DFT results

c-SrTiO3:Zr (Pm-3m) with Zr_Ti on 6.25% of Ti sites, 1.0×10²¹ cm⁻³, periodic charge-neutral doping, pristine r2SCAN lattice constants, SOC not included; HSE06 on r²SCAN geometries (remark: not checked against measurements; forms that distort the whole host were lower); scattering potential of the dopant for conduction electrons (product of cell volume and r.m.s. matrix element, wave vector change 0.80 Å⁻¹, 0.09 eV from the band edge) 69 eV Å³